DFT results

Crystal & System & Functional & Remark & Result \\
\hline
NH$_{2}$NH(ad) on a Rh(111) slab preloaded with 1.9 C5H4Et groups per nm² & 1.57 nm² cell & RPBE//rev-vdW-DF2 & the same calculation in rev-vdW-DF2 missed its lab check on clean surfaces & formation energy ΔE$_{f}$ with respect to gaseous NH$_{3}$ and H$_{2}$ 1.62 eV \\
interstitial O in amorphous In-Zn oxide (In:Zn = 5:1) & at a site where it rests at charge 0 as a peroxide ion, with O bonded to Zn at 2.02 Å, Zn at 2.04 Å, In at 2.26 Å, and O bonded to In at 2.14 Å, In at 2.15 Å, Fermi level at the conduction band minimum, against ½O2 & DD-PBE0 & a learned potential made the glass; not checked against measurements, and a related check on crystals missed; one site in one model; includes a lasting rearrangement of the glass & energy of formation for charge state 0 1.03 eV; energy of formation for charge state -2 -0.57 eV \\
C$_{2}$H$_{5}$(ads) on F-precovered Ru(0001) with an F areal density of 11.8 × 10^14 cm⁻² & 1.02 nm² cell & rev-vdW-DF2 & this method missed its lab check on clean surfaces; the layer rearranges into a higher form than its reference, and a lower one may exist & formation energy ΔE$_{f}$ with respect to gaseous CH$_{4}$ and H$_{2}$ 1.53 eV; ΔE$_{ads}$ relative to the clean surface (positive = weaker adsorption) 0.79 eV \\
atomic Cu adsorbed on Al/Cu-terminated θ-CuAl2(101) & - & r2SCAN+rVV10//rev-vdW-DF2 & the same calculation in rev-vdW-DF2 missed its lab check & formation energy relative to Cu(s) -0.02 eV \\
H interstitial close to the Ge(001)/HfO$_{2}$ interface & 2.3 Å into the Ge from interface 2, the lower (001) face of Ge against HfO2, bonded to 2 Ge at charge +1, bonded to 1 Ge at charge -1, Fermi level at the VBM of Ge, against H2 molecules & r2SCAN meta-GGA & one site in one model; its depth differs with its charge; not checked against measurements & formation energy for a defect charge of -1 0.45 eV \\
RhCl(CO) adsorbed on Si-terminated MnP-type RhSi(011) (axes b < a < c) precovered with 3.8 Cl per nm² & 1.58 nm² cell & rev-vdW-DF2 & this method missed its lab check on clean surfaces & formation energy E$_{f}$ with respect to solid rhodium and gaseous CH$_{4}$, H$_{2}$O, HCl and H$_{2}$ 0.30 eV \\
H* on Si-terminated TaSi$_{2}$(10$\bar{1}$2) pre-covered with 13.8 H nm⁻² & 1.53 nm² cell & optB88-vdW//rev-vdW-DF2 & the same calculation in rev-vdW-DF2 missed its lab check on clean surfaces; the surface itself rearranges & reaction energy of formation from gaseous H$_{2}$ -0.05 eV; ΔE$_{ads}$ relative to the clean surface (positive = weaker adsorption) 0.28 eV \\
oxygen at an interstitial site near the junction of orthorhombic-phase HfO$_{2}$(100) and amorphous SiO$_{2}$ & 1.2 Å into the amorphous SiO2 from interface 1, bonded to 2 O at charge +2, bonded to 1 Hf + 1 Si at charge -2, Fermi level at the VBM of orthorhombic HfO2, against O2 molecules & HISS & one site in one model; includes a wider rearrangement of the stack; the defect moves or rebonds away from this site; its depth differs with its charge; not checked against measurements & formation energy for a defect charge of +2 -2.61 eV; formation energy for a defect charge of +1 -1.39 eV \\